When NbW2TaSe8 (No. 156) is calculated with GGA-PBE, the density of states within about 0.4 eV of the Fermi level is 0.364 states/eV per atom.
We ran DFT-LDA on In6Sb5N (No. 157) and found that its density of states within about 0.4 eV of the Fermi level is 0.106 states/eV per atom.
When Mo5B6 (No. 65) (+3% equibiaxial strain in (001)) is calculated with LDA (VWN) (remark: doubtful: the average over energy may be far from the value at the Fermi level itself, and can even change the other way), the density of states within about 0.4 eV of the Fermi level is 0.415 states/eV per atom.
When Mo5B2Si (T2) is calculated with DFT-LDA, the density of states within about 0.4 eV of the Fermi level is 0.625 states/eV per atom.
We ran RPBE on TaSiC2 (No. 156) (P3m1 chemical order, 12% hetero-pairs) and found that its density of states within about 0.4 eV of the Fermi level is 0.234 states/eV per atom.
When Mg10TlGa (C2) (-1.5% biaxial strain in the (001) plane) is calculated with GGA-PBE, the density of states within about 0.4 eV of the Fermi level is 0.394 states/eV per atom and the mean in-plane stress, positive in tension is -0.909 GPa.
When SiC (No. 25) is calculated with GGA-PBEsol, the density of states within about 0.4 eV of the Fermi level is 0.128 states/eV per atom.
When Nb3VO8 (No. 65) is calculated with GGA-PBE, the density of states within about 0.4 eV of the Fermi level is 0.469 states/eV per atom, the spin polarisation near the Fermi level is 32.25 % and the largest spin moment on one atom is 1.969 μB.
When Ti3W3C2N4 (No. 156) (constrained to the Ti3Cr3C2N4 lattice) is calculated with revPBE (remark: doubtful), the density of states within about 0.4 eV of the Fermi level is 0.377 states/eV per atom.
We ran GGA-PBEsol on Ta5NbC2N4 (No. 8) (ε_[001] = +3%, uniaxial) and found that its density of states within about 0.4 eV of the Fermi level is 0.237 states/eV per atom.
We ran MS2 on PtNiGe (No. 6) (-0.8% equibiaxial strain in (010)) and found that its density of states within about 0.4 eV of the Fermi level is 0.288 states/eV per atom.
We ran r2SCAN meta-GGA on W3MoSi8 (No. 10) (+1.5% equibiaxial strain in (010)) and found that its density of states within about 0.4 eV of the Fermi level is 0.107 states/eV per atom, its energy relative to the unstrained cell is 10.67 meV/atom and its mean in-plane stress, positive in tension is 8.234 GPa.